When a Zn atom (bonded to 4 O at 1.88 to 2.17 Å) in low-density amorphous structure of InGaZnO₄ at 5.24 grams per cubic centimetre (quenched, defect-free, sample ID 7) is calculated with HSE06 on r2SCAN geometries (remark: such values missed their lab check; a learned potential made the glass), the quadrupole coupling C_Q of ⁶⁷Zn is -25.5 MHz.